Computed values

| formula | case | method | remark | nearest-neighbor distance from the molecule's Ti to surface O [Å] | nearest-neighbor distance from the molecule's Cl to surface H [Å] | maximum Ti-Cl bond elongation upon adsorption [%] | Bader charge of the adsorbate [e] |
|---|---|---|---|---|---|---|---|
| TiN(111), with a full layer of O in the places of the next N, and H on one O in three | TiCl4 adsorbed, 0.93 nm² cell | r2SCAN+rVV10 | - | 1.90 | 1.99 | 7 | -0.17 |
| methylated a-SiO2 (SiOCH model) with 2.8 Si-CH3 and 1.4 OH per nm² | TiCl4 adsorbed, slab cell with a surface area of 1.45 nm² | r2SCAN+rVV10 | one patch of a glass that a learned potential made; the slab may have a lower form | 2.29 | 2.37 | 3 | -0.02 |